DFT results

With r2SCAN+U, we obtain for UGaNaCl6 (space group P-31c, #163) an average Bader charge of Na of 0.89 e, an average Bader charge of Ga of 0.81 e, an average Bader charge of U of 2.44 e and an average Bader charge of Cl of -0.69 e.

Calculations on Pd6Cu2Ge (space group C2/m) with DFT (r2SCAN) yield an average Bader charge of Pd of -0.18 e, an average Bader charge of Cu of 0.28 e and an average Bader charge of Ge of 0.54 e.

Calculations on NdRu2B2 (space group Fddd) with DFT (r2SCAN) yield an average Bader charge of Nd of 1.64 e, an average Bader charge of Ru of -0.46 e and an average Bader charge of B of -0.36 e.

With DFT (r2SCAN), we obtain for Rh3W2B5 (space group Imm2, #44) an average Bader charge of W of 1.15 e, an average Bader charge of Rh of -0.35 e and an average Bader charge of B of -0.25 e.

Calculations on NiBiTe (space group Pmn21, #31) with DFT (r2SCAN) yield an average Bader charge of Bi of 0.34 e, an average Bader charge of Ni of -0.07 e and an average Bader charge of Te of -0.27 e.

Calculations on Ga6Mn6Zr (space group Imm2, #44) with DFT (r2SCAN) yield an average Bader charge of Zr of 1.50 e, an average Bader charge of Mn of 0.15 e and an average Bader charge of Ga of -0.40 e.

With r2SCAN+U, we obtain for CsFeS2O8 (space group P-3, #147) an average Bader charge of Cs of 0.93 e, an average Bader charge of Fe of 2.08 e, an average Bader charge of S of 4.11 e and an average Bader charge of O of -1.40 e.

With DFT (r2SCAN), we obtain for AlPt3Rh (space group Cmcm, #63) an average Bader charge of Rh of -0.27 e, an average Bader charge of Pt of -0.63 e and an average Bader charge of Al of 2.17 e.

Calculations on Sc4Pt2Sn (space group P63/mmc) with DFT (r2SCAN) yield an average Bader charge of Sc of 1.54 e, an average Bader charge of Pt of -2.17 e and an average Bader charge of Sn of -1.82 e.

Calculations on rhombohedral perovskite AlPrO3 with DFT (r2SCAN) yield an average Bader charge of Pr of 2.21 e, an average Bader charge of Al of 2.59 e and an average Bader charge of O of -1.60 e.

Calculations on L21 SnFeRu2 with DFT (r2SCAN) yield an average Bader charge of Ru of -0.62 e, an average Bader charge of Fe of 0.65 e and an average Bader charge of Sn of 0.60 e.

With r2SCAN+rVV10, we obtain for Sn3Ba14As12 (space group R3, #146) an average Bader charge of Ba of 1.29 e, an average Bader charge of Sn of 0.33 e and an average Bader charge of As of -1.59 e.

Calculations on SrCl6F2 (space group P-1, #2) with r2SCAN+rVV10 yield an average Bader charge of Sr of 1.73 e, an average Bader charge of Cl of -0.02 e and an average Bader charge of F of -0.81 e.

Calculations on Zr2O3 (space group Pnma, #62) with DFT (r2SCAN) yield an average Bader charge of Zr of 2.07 e and an average Bader charge of O of -1.38 e.

With DFT (r2SCAN), we obtain for IrTcZr2 (space group Fm-3m, #225) an average Bader charge of Zr of 1.60 e, an average Bader charge of Tc of -1.07 e and an average Bader charge of Ir of -2.13 e.

Calculations on BaAl2Se4 (space group I4/m) with r2SCAN+rVV10 yield an average Bader charge of Ba of 1.57 e, an average Bader charge of Al of 2.23 e and an average Bader charge of Se of -1.51 e.

Calculations on Rb3KRh2O6 (space group C2/m) with DFT (r2SCAN) yield an average Bader charge of Rb of 0.86 e, an average Bader charge of K of 0.86 e, an average Bader charge of Rh of 1.18 e and an average Bader charge of O of -0.97 e.

Calculations on Ir5Zr2MgB2 (space group P4/mbm, #127) with DFT (r2SCAN) yield an average Bader charge of Mg of 1.61 e, an average Bader charge of Zr of 1.84 e, an average Bader charge of Ir of -1.09 e and an average Bader charge of B of 0.06 e.

With r2SCAN+rVV10, we obtain for C2H5CuINS (space group P31c, #159) an average Bader charge of N of -1.29 e, an average Bader charge of H of 0.23 e, an average Bader charge of Cu of 0.47 e, an average Bader charge of C of 0.19 e, an average Bader charge of S of -0.13 e and an average Bader charge of I of -0.56 e.

With DFT (r2SCAN), we obtain for EuGe (space group Cmcm, #63) an average Bader charge of Eu of 1.20 e and an average Bader charge of Ge of -1.20 e.

With DFT (r2SCAN), we obtain for Cu3Sr2 (space group Cmcm, #63) an average Bader charge of Sr of 1.27 e and an average Bader charge of Cu of -0.85 e.

Calculations on Mo3V6Nb (space group P21/m, #11) with DFT (r2SCAN) yield an average Bader charge of Nb of -0.14 e, an average Bader charge of V of 0.42 e and an average Bader charge of Mo of -0.80 e.

With DFT (r2SCAN), we obtain for Pd5Au4Al4 (space group I4/m) an average Bader charge of Pd of -0.84 e, an average Bader charge of Au of -0.92 e and an average Bader charge of Al of 1.97 e.

Calculations on Ag6MgY2 (space group C2/m, #12) with DFT (r2SCAN) yield an average Bader charge of Y of 1.66 e, an average Bader charge of Mg of 1.51 e and an average Bader charge of Ag of -0.80 e.